Simulation summary

Within DFT-PBEsol, the band of the Si-O stretch of O bonded to Hf and Si (mixed with the Hf-O stretch of O bonded to Hf and Si; one mode per cell) at the reacting site before the step O-HfCl3* + glycol → O-HfCl2(OCH2CH2OH)* + HCl (earlier: HfCl4 binds at O-H and loses Cl as HCl) on α-cristobalite SiO2(101) with a single-silanol density of 4.9 nm⁻² (1.6 nm² per periodic cell) (remark: not checked against measurements; rough, from few k-points) is found to have an integrated IR absorption intensity per cell, summed over both in-plane polarisations of 230 km/mol.